Computed values

AuGaO2 in R-3m was studied in r²SCAN, where its volume per atom equals 12.0 Å3/atom. Within r²SCAN, CaNbGa4S (calcium niobium gallium sulfide) in P4/nmm is found to have a volume per atom of 18.6 Å3/atom.